Calculated properties

crystal  space group  method  result
K2Pb2TeS2  C2/m, no. 12  r²SCAN+rVV10 shifted to the HSE06 gap  n (λ = 589 nm, E at 33° to c) 2.46; n_b(589 nm) 2.56; real part of the refractive index at 589 nm with the electric field 55° off the a axis 4.62
Ca2Ag5F12  P-1, no. 2  r²SCAN shifted to the HSE06 gap  real part of the refractive index at 589 nm with the electric field 39° off the a axis 2.15; refractive index n at 19° from [010] (λ = 589 nm) 1.92; n (λ = 589 nm, E at 20° to c) 1.99
RaSbO2Cl  Cmcm  r²SCAN shifted to the HSE06 gap  refractive index along the a axis at 589 nm 1.98; n_b(589 nm) 1.91; refractive index along the c axis at 589 nm 2.03
NaSb3O4Br2  Amm2  r²SCAN shifted to the HSE06 gap  refractive index along the a axis at 589 nm 2.47; n_b(589 nm) 2.48; refractive index along the c axis at 589 nm 2.31
CaFeAs2O7  P2_1/c, no. 14  r²SCAN+U shifted to the HSE06 gap  n (λ = 589 nm, E at 36° to c) 1.78; real part of the refractive index at 589 nm with the electric field 15° off the a axis 1.81; n_b(589 nm) 1.82
C22H24O4S2  P-1  r²SCAN+rVV10 shifted to the HSE06 gap  refractive index n at 25° from [010] (λ = 589 nm) 1.66; real part of the refractive index at 589 nm with the electric field 37° off the a axis 1.83; n (λ = 589 nm, E at 43° to c) 1.94
Tm3GaO6  Cmc21  r²SCAN shifted to the HSE06 gap  refractive index along the a axis at 589 nm 1.92; n_b(589 nm) 1.92; refractive index along the c axis at 589 nm 1.95
RbCaYBr6  P-31c, no. 163  r²SCAN+rVV10 shifted to the HSE06 gap  RI at 589 nm (polarization ⊥ c) 1.75; refractive index along the c axis at 589 nm 1.74
NaBiTe2  R-3m  r²SCAN shifted to the HSE06 gap with spin–orbit coupling  RI at 589 nm (polarization ⊥ c) 4.51; refractive index along the c axis at 589 nm 4.54
Cs3SmEr2Se6  C2/m, no. 12  r²SCAN+rVV10 shifted to the HSE06 gap  refractive index at 589 nm normal to the ab plane 2.36; n_b(589 nm) 2.46; refractive index along the a axis at 589 nm 2.46
K2Y2ZrSe6  C2/m, no. 12  r²SCAN+rVV10 shifted to the HSE06 gap  refractive index at 589 nm normal to the ab plane 2.40; refractive index along the a axis at 589 nm 2.73; n_b(589 nm) 2.75
Ca2GeS3  Immm, no. 71  r²SCAN shifted to the HSE06 gap  refractive index along the a axis at 589 nm 2.84; n_b(589 nm) 4.32; refractive index along the c axis at 589 nm 2.78
AlNSCl3  P2_1/c, no. 14  r²SCAN+rVV10 shifted to the HSE06 gap  n_b(589 nm) 1.75; n (λ = 589 nm, E at 27° to c) 1.89; real part of the refractive index at 589 nm with the electric field 55° off the a axis 2.04
Ca2TeI2  P-3m1, no. 164  r²SCAN+rVV10 shifted to the HSE06 gap  RI at 589 nm (polarization ⊥ c) 2.21; refractive index along the c axis at 589 nm 2.17
C9H18ClN  P21  r²SCAN+rVV10 shifted to the HSE06 gap  n (λ = 589 nm, E at 5° to c) 1.63; refractive index at 589 nm nearly parallel to a* 1.63; n_b(589 nm) 1.64
BaGdCuSeS2  Cmcm, no. 63  r²SCAN+rVV10 shifted to the HSE06 gap  refractive index along the a axis at 589 nm 2.68; n_b(589 nm) 2.58; refractive index along the c axis at 589 nm 2.69
Li2SrRu2O7  I4/mmm, no. 139  r²SCAN shifted to the HSE06 gap  RI at 589 nm (polarization ⊥ c) 3.57; refractive index along the c axis at 589 nm 2.95
Ho(OH)2Cl  P2_1/m, no. 11  r²SCAN+rVV10 shifted to the HSE06 gap  refractive index at 589 nm nearly parallel to a* 1.79; n_b(589 nm) 1.84; n (λ = 589 nm, E at 6° to c) 1.85
CdMn2Br6  P-31m, no. 162  r²SCAN+U+rVV10 shifted to the HSE06 gap  RI at 589 nm (polarization ⊥ c) 2.03; refractive index along the c axis at 589 nm 1.98
K2Li4UO6  P-3m1, no. 164  r²SCAN shifted to the HSE06 gap  RI at 589 nm (polarization ⊥ c) 1.79; refractive index along the c axis at 589 nm 1.78
K2Zr(OH)6  R-3  r²SCAN shifted to the HSE06 gap  RI at 589 nm (polarization ⊥ c) 1.64; refractive index along the c axis at 589 nm 1.66
Sr4BiPO  I4mm, no. 107  r²SCAN+rVV10 shifted to the HSE06 gap  RI at 589 nm (polarization ⊥ c) 3.22; refractive index along the c axis at 589 nm 3.03
K2PtU3O12  R-3m, no. 166  r²SCAN shifted to the HSE06 gap  RI at 589 nm (polarization ⊥ c) 2.12; refractive index along the c axis at 589 nm 2.23
RbTl2PaSe4  P2/m, no. 10  r²SCAN shifted to the HSE06 gap with spin–orbit coupling  589 nm index of refraction with vibration direction nearly normal to (001) 2.74; n_b(589 nm) 2.97; real part of the refractive index at 589 nm with the electric field 8° off the a axis 3.23
Cs2TlYBr6  P2_1/c, no. 14  r²SCAN shifted to the HSE06 gap with spin–orbit coupling  real part of the refractive index at 589 nm with the electric field 11° off the a axis 1.87; n (λ = 589 nm, E at 44° to c) 1.88; n_b(589 nm) 1.89
Ga2AsSe4  P4/nnc  r²SCAN+rVV10 shifted to the HSE06 gap  RI at 589 nm (polarization ⊥ c) 3.74; refractive index along the c axis at 589 nm 3.09
BaZnCrF7  P2_1/c, no. 14  r²SCAN+U shifted to the HSE06 gap  real part of the refractive index at 589 nm with the electric field 32° off the a axis 1.56; n_b(589 nm) 1.57; n (λ = 589 nm, E at 35° to c) 1.57
Cu3(PO4)2  P2_1/c, no. 14  r²SCAN shifted to the HSE06 gap  n (λ = 589 nm, E at 42° to c) 1.78; n_b(589 nm) 1.97; real part of the refractive index at 589 nm with the electric field 22° off the a axis 2.00
C8H9BrF3NO  P1  r²SCAN+rVV10 shifted to the HSE06 gap  589 nm index of refraction with vibration direction nearly normal to (001) 1.60; real part of the refractive index at 589 nm with the electric field 6° off the a axis 1.66; refractive index n at 21° from [010] (λ = 589 nm) 1.74
Rb2BaHgF8  P2/m, no. 10  r²SCAN shifted to the HSE06 gap  n_b(589 nm) 1.45; real part of the refractive index at 589 nm with the electric field 39° off the a axis 0.98; n (λ = 589 nm, E at 46° to c) 1.91
Cs3Na3Bi2  P3m1, no. 156  r²SCAN+rVV10 shifted to the HSE06 gap  RI at 589 nm (polarization ⊥ c) 2.44; refractive index along the c axis at 589 nm 2.17
CaLa2Se4  I-42d, no. 122  r²SCAN+rVV10 shifted to the HSE06 gap  RI at 589 nm (polarization ⊥ c) 2.96; refractive index along the c axis at 589 nm 2.99